compound	space group	case	theory	result
triclinic YLaO4	No. 1	(010) plane strained biaxially by +4.5%, remaining dimensions unchanged	r²SCAN	average nearest-neighbor distance 2.023 Å; minimum first-shell distance around Y 2.210 Å; maximum distance from Y to its first-shell neighbors 2.534 Å
tetragonal Ru2BaBP	No. 107	-	GGA-PBEsol	bulk resistivity at room temperature 19.6 μΩ cm
InGa3As4	Pmm2	+1% biaxial strain in the (010) plane	HISS	atomic volume 24.1 Å³/atom
NbCoSi	P-62m	-	r²SCAN	theoretical VBM–CBM gap 0.00 eV
Cu3TaS3Se	R3m	-	PET-MAD-S 1.6 (machine-learned potential)	bulk modulus K 39 GPa
tetragonal GaRhIrTi	No. 119	-	PET-OMAD-S (machine-learned potential)	lowest q = 0 optical phonon frequency ν_opt (minus sign if imaginary) 132.5 1/cm
hexagonal AgAu5	No. 187	-	HSE	theoretical VBM–CBM gap 0.00 eV
CaSnO3	R-3	-3% uniaxial strain along [11-20], other dimensions held	r²SCAN	E_strain 9.752 meV/atom; uniaxial stress (+ tensile, − compressive) -7.859 GPa
trigonal ScCsS2	No. 164	-	GGA-PBEsol	ΔHf -1.72 eV per atom
Sr2ZnCuO4	Amm2	-	PBEsol+DMFT	largest long-lived d-shell local moment in the paramagnetic state 0.942 μ_B; maximum equal-time d-shell moment 0.978 μ_B
tetragonal TiZrCa2N4	No. 99	-	SevenNet-l3i5 (machine-learned potential)	atomic volume 15.0 Å³/atom
CdInPSe	R3m	-	PBEsol on HSE06 bands + SOC	mean mobility of electrons over crystal directions at 300 K 1857 cm2/V·s; basal-plane component of the electron mobility tensor at 300 K 1922 cm2/V·s; electron mobility (∥ c, 300 K) 1727 cm2/V·s; directionally averaged hole mobility at 300 K 103.4 cm2/V·s; hole mobility perpendicular to the c axis at 300 K 125.3 cm2/V·s; μh along c at 300 K 59.66 cm2/V·s
Mg2Ga2PN	Imma	-	BEEF-vdW	density of states within about 0.4 eV of the Fermi energy 0.213 states/eV per atom
Rb2InGaH4	Amm2	on the lattice of K2InGaH4	HISS	theoretical min. direct gap 1.976 eV
HgI	Cmme	-	HSE06+D3(BJ)	lowest q = 0 optical phonon frequency ν_opt (minus sign if imaginary) -101.7 1/cm
tetragonal BiCd4TeSBr	No. 119	-	GGA-PBEsol	ΔHf -0.27 eV per atom